DFT results

Within LAK on r²SCAN geometries, an O atom (bonded to 2 In and 1 Ga; 3.65 Å from the defect) at interstitial H (charge +1; as a hydroxyl; nearest metals In at 2.3 Å, Ga at 2.4 Å, In at 2.5 Å, Ga at 2.6 Å and Ga at 2.9 Å) in amorphous InGaZnO4 (remark: such values missed their lab check; a learned potential made the glass) is found to have a quadrupole coupling C_Q of ¹⁷O of 3.74 MHz.